Computed values

compound & symmetry & method & result \\
\hline
hexagonal Ge2 In3 Ru1 Y3 & P$\bar{6}$2m & DFT (r2SCAN) & electric field gradient V$_{zz}$ at Y -3.17 ×10²¹ V/m²; quadrupole asymmetry parameter for yttrium 0.94; electric field gradient V$_{zz}$ at Ru 4.95 ×10²¹ V/m²; quadrupole asymmetry parameter for ruthenium 0.00; modulus of the ruthenium nuclear quadrupole coupling e²Qq/h 55.0 MHz; highest ν$_{NQR}$(Ru) 16.5 MHz \\
V4InSnC2 & P-6m2 & DFT (r2SCAN) & electric field gradient V$_{zz}$ at In -20.4 ×10²¹ V/m²; quadrupole asymmetry parameter for indium 0.02; modulus of the indium nuclear quadrupole coupling e²Qq/h 381 MHz; highest ν$_{NQR}$(In) 63.5 MHz; electric field gradient V$_{zz}$ at Sn -26.4 ×10²¹ V/m²; quadrupole asymmetry parameter for tin 0.02 \\
orthorhombic Ca2 Cu2 Sn1 & Immm & DFT (r2SCAN) & electric field gradient V$_{zz}$ at Ca 1.04 ×10²¹ V/m²; quadrupole asymmetry parameter for calcium 0.18; modulus of the calcium nuclear quadrupole coupling e²Qq/h 1.02 MHz; highest ν$_{NQR}$(Ca) 0.219 MHz; electric field gradient V$_{zz}$ at Cu 7.83 ×10²¹ V/m²; quadrupole asymmetry parameter for copper 0.04 \\
monoclinic C$_7$H$_9$N$_3$O & P2$_1$/c & r2SCAN+rVV10 & electric field gradient V$_{zz}$ at O 12.2 ×10²¹ V/m²; quadrupole asymmetry parameter for oxygen 0.87; modulus of the oxygen nuclear quadrupole coupling e²Qq/h 7.55 MHz; highest ν$_{NQR}$(O) 2.04 MHz \\
tetragonal Fe4 Pd4 Pt1 & I4/mmm & DFT (r2SCAN) & electric field gradient V$_{zz}$ at Fe -1.89 ×10²¹ V/m²; quadrupole asymmetry parameter for iron 0.33; electric field gradient V$_{zz}$ at Pd 3.85 ×10²¹ V/m²; quadrupole asymmetry parameter for palladium 0.34; modulus of the palladium nuclear quadrupole coupling e²Qq/h 61.4 MHz; highest ν$_{NQR}$(Pd) 18.0 MHz \\
trigonal Al2 O8 Ra1 Si2 & P$\bar{3}$ & DFT (r2SCAN) & electric field gradient V$_{zz}$ at Si -0.88 ×10²¹ V/m²; quadrupole asymmetry parameter for silicon 0.00 \\
Rb(N2)(N3) & Pmmn & r2SCAN+rVV10 & electric field gradient V$_{zz}$ at Rb 6.32 ×10²¹ V/m²; quadrupole asymmetry parameter for rubidium 0.06; modulus of the rubidium nuclear quadrupole coupling e²Qq/h 20.4 MHz; highest ν$_{NQR}$(Rb) 10.2 MHz \\
defect chalcopyrite ZnGa$_2$S$_4$ & I$\bar{4}$ & DFT (r2SCAN) & electric field gradient V$_{zz}$ at Zn 0.91 ×10²¹ V/m²; quadrupole asymmetry parameter for zinc 0.00; modulus of the zinc nuclear quadrupole coupling e²Qq/h 2.67 MHz; highest ν$_{NQR}$(Zn) 0.802 MHz; electric field gradient V$_{zz}$ at S -9.99 ×10²¹ V/m²; quadrupole asymmetry parameter for sulfur 0.50 \\